formula & space group & case & method & strain energy per atom [meV atom⁻¹] & average of the two in-plane principal stresses (tension taken as positive) [GPa] \\
\hline
S$_{2}$Se$_{2}$SnZr & P-4 & +0.8% biaxial strain in the (110) plane & r2SCAN meta-GGA & 0.264 & 0.209 \\